We ran r2SCAN+rVV10 shifted to the HSE06 gap on BaSrPI in R3m and found that its refractive index extrapolated to infinite wavelength is 2.32, its electronic part of the relative permittivity (εel) is 5.41, its n(589 nm) is 2.68, its optical birefringence (λ → ∞) is 0.004, its birefringence at 589 nm is 0.105 and its threshold energy for direct absorption of 1 per micrometer is 2.16 eV.